Simulation summary

Calculations on La1 Nb1 O6 Pb2 (C2/m) with DFT (PBEsol) yield a K_0 of 101 GPa.

Calculations on Rb4BeAsP (P1) with DFT (PBEsol) yield a K_0 of 16 GPa.

Calculations on Al1 Hg2 Li1 Se4 (I4̄) with hybrid DFT (HSE06) yield a K_0 of 44 GPa.

Calculations on UFe2P2 (P4/nmm) with DFT (PBEsol) yield a K_0 of 231 GPa.